V2Fe3Pt3 [No. 47] | r²SCAN | maximum atomic magnetic moment μ_max 3.04 μB | net magnetization 0.40 T | spin polarization ratio at the Fermi energy (absolute value) 80 %